Simulation summary

Within r²SCAN+rVV10, HfTe$_2$ [R$\bar{3}$m, no. 166] is found to have an orbital-resolved DOS at E$_F$ for Hf 5d (eV⁻¹ per Hf atom) of 0.24, an orbital-resolved DOS at E$_F$ for Te 5s (eV⁻¹ per Te atom) of 0.003 and an orbital-resolved DOS at E$_F$ for Te 5p (eV⁻¹ per Te atom) of 0.090.
Within r²SCAN, SrCu$_3$Sn$_2$ [C2/m, no. 12] is found to have an orbital-resolved DOS at E$_F$ for Sr 4d (eV⁻¹ per Sr atom) of 0.43, an orbital-resolved DOS at E$_F$ for Cu 3d (eV⁻¹ per Cu atom) of 0.11, an orbital-resolved DOS at E$_F$ for Sn 5s (eV⁻¹ per Sn atom) of 0.028 and an orbital-resolved DOS at E$_F$ for Sn 5p (eV⁻¹ per Sn atom) of 0.53.
Within r²SCAN, La2Ag4In5 [Immm] is found to have an orbital-resolved DOS at E$_F$ for La 5d (eV⁻¹ per La atom) of 0.71, an orbital-resolved DOS at E$_F$ for La 4f (eV⁻¹ per La atom) of 0.10, an orbital-resolved DOS at E$_F$ for Ag 4d (eV⁻¹ per Ag atom) of 0.045, an orbital-resolved DOS at E$_F$ for In 5s (eV⁻¹ per In atom) of 0.061 and an orbital-resolved DOS at E$_F$ for In 5p (eV⁻¹ per In atom) of 0.36.
Y8GeP3Te4 [R-3m] was studied in r²SCAN+rVV10, where its orbital-resolved DOS at E$_F$ for Y 4d (eV⁻¹ per Y atom) equals 0.57, its orbital-resolved DOS at E$_F$ for Ge 4s (eV⁻¹ per Ge atom) equals 0.003, its orbital-resolved DOS at E$_F$ for Ge 4p (eV⁻¹ per Ge atom) equals 0.10, its orbital-resolved DOS at E$_F$ for P 3p (eV⁻¹ per P atom) equals 0.057, its orbital-resolved DOS at E$_F$ for Te 5s (eV⁻¹ per Te atom) equals 0.003 and its orbital-resolved DOS at E$_F$ for Te 5p (eV⁻¹ per Te atom) equals 0.079.
AgAu$_4$Ga$_2$ [C2/m, no. 12] was studied in r²SCAN, where its orbital-resolved DOS at E$_F$ for Ag 4d (eV⁻¹ per Ag atom) equals 0.042, its orbital-resolved DOS at E$_F$ for Au 5d (eV⁻¹ per Au atom) equals 0.075, its orbital-resolved DOS at E$_F$ for Ga 4s (eV⁻¹ per Ga atom) equals 0.079 and its orbital-resolved DOS at E$_F$ for Ga 4p (eV⁻¹ per Ga atom) equals 0.31.
Within r²SCAN, SrAu5Ga [I-4m2] is found to have an orbital-resolved DOS at E$_F$ for Sr 4d (eV⁻¹ per Sr atom) of 0.48, an orbital-resolved DOS at E$_F$ for Au 5d (eV⁻¹ per Au atom) of 0.078, an orbital-resolved DOS at E$_F$ for Ga 4s (eV⁻¹ per Ga atom) of 0.11 and an orbital-resolved DOS at E$_F$ for Ga 4p (eV⁻¹ per Ga atom) of 0.40.
Within r²SCAN+rVV10, La$_4$SbSeS$_2$ [P2/m, no. 10] is found to have an orbital-resolved DOS at E$_F$ for La 5d (eV⁻¹ per La atom) of 0.63, an orbital-resolved DOS at E$_F$ for La 4f (eV⁻¹ per La atom) of 0.14, an orbital-resolved DOS at E$_F$ for Sb 5s (eV⁻¹ per Sb atom) of 0.001, an orbital-resolved DOS at E$_F$ for Sb 5p (eV⁻¹ per Sb atom) of 0.13, an orbital-resolved DOS at E$_F$ for Se 4p (eV⁻¹ per Se atom) of 0.055 and an orbital-resolved DOS at E$_F$ for S 3p (eV⁻¹ per S atom) of 0.044.
Within r²SCAN, CaRh$_2$B$_2$N [I4/mmm, no. 139] is found to have an orbital-resolved DOS at E$_F$ for Ca 3d (eV⁻¹ per Ca atom) of 0.079, an orbital-resolved DOS at E$_F$ for Rh 4d (eV⁻¹ per Rh atom) of 0.43, an orbital-resolved DOS at E$_F$ for B 2p (eV⁻¹ per B atom) of 0.15 and an orbital-resolved DOS at E$_F$ for N 2p (eV⁻¹ per N atom) of 0.093.
DyZn$_2$ [Imma, no. 74] was studied in r²SCAN, where its orbital-resolved DOS at E$_F$ for Dy 5d (eV⁻¹ per Dy atom) equals 1.05 and its orbital-resolved DOS at E$_F$ for Zn 3d (eV⁻¹ per Zn atom) equals 0.012.
RuRhAl$_2$ [Fm$\bar{3}$m, no. 225] was studied in r²SCAN, where its orbital-resolved DOS at E$_F$ for Ru 4d (eV⁻¹ per Ru atom) equals 0.45, its orbital-resolved DOS at E$_F$ for Rh 4d (eV⁻¹ per Rh atom) equals 0.20 and its orbital-resolved DOS at E$_F$ for Al 3p (eV⁻¹ per Al atom) equals 0.12.
Within r²SCAN, SrMg$_2$Zn$_2$Si$_2$ [R$\bar{3}$m, no. 166] is found to have an orbital-resolved DOS at E$_F$ for Sr 4d (eV⁻¹ per Sr atom) of 0.45, an orbital-resolved DOS at E$_F$ for Zn 3d (eV⁻¹ per Zn atom) of 0.008 and an orbital-resolved DOS at E$_F$ for Si 3p (eV⁻¹ per Si atom) of 0.13.
Ca$_2$Ag [Pnma, no. 62] was studied in r²SCAN, where its orbital-resolved DOS at E$_F$ for Ca 3d (eV⁻¹ per Ca atom) equals 0.55 and its orbital-resolved DOS at E$_F$ for Ag 4d (eV⁻¹ per Ag atom) equals 0.023.
Ni$_4$AlAs$_3$ [P$\bar{6}$m2, no. 187] was studied in r²SCAN, where its orbital-resolved DOS at E$_F$ for Ni 3d (eV⁻¹ per Ni atom) equals 0.71, its orbital-resolved DOS at E$_F$ for Al 3p (eV⁻¹ per Al atom) equals 0.21, its orbital-resolved DOS at E$_F$ for As 4s (eV⁻¹ per As atom) equals 0.065 and its orbital-resolved DOS at E$_F$ for As 4p (eV⁻¹ per As atom) equals 0.44.
AuSn$_2$ [R$\bar{3}$m, no. 166] was studied in r²SCAN, where its orbital-resolved DOS at E$_F$ for Au 5d (eV⁻¹ per Au atom) equals 0.11, its orbital-resolved DOS at E$_F$ for Sn 5s (eV⁻¹ per Sn atom) equals 0.11 and its orbital-resolved DOS at E$_F$ for Sn 5p (eV⁻¹ per Sn atom) equals 0.41.
Within r²SCAN, Ti$_2$VFe [P4/mmm, no. 123] is found to have an orbital-resolved DOS at E$_F$ for Ti 3d (eV⁻¹ per Ti atom) of 0.79, an orbital-resolved DOS at E$_F$ for V 3d (eV⁻¹ per V atom) of 0.71 and an orbital-resolved DOS at E$_F$ for Fe 3d (eV⁻¹ per Fe atom) of 0.33.
Within r²SCAN, Nb$_4$CoRh$_5$ [P$\bar{1}$, no. 2] is found to have an orbital-resolved DOS at E$_F$ for Nb 4d (eV⁻¹ per Nb atom) of 0.84, an orbital-resolved DOS at E$_F$ for Co 3d (eV⁻¹ per Co atom) of 0.63 and an orbital-resolved DOS at E$_F$ for Rh 4d (eV⁻¹ per Rh atom) of 0.47.